1. C<sub>2</sub>BiO<sub>3</sub> (C2/m): MACE-MPA-0+D3(BJ) (machine-learned potential) ΔH<sub>f</sub> -1.0 eV atom⁻¹
2. Ca5VO6 (C2/m), +2% uniaxial strain along [010]: DFT (r2SCAN) (remark: not the ground state) highest spin magnetic moment among all atomic sites 2.408 Bohr magnetons, strain energy per atom 3.154 meV/atom, tension-positive uniaxial stress 3.862 GPa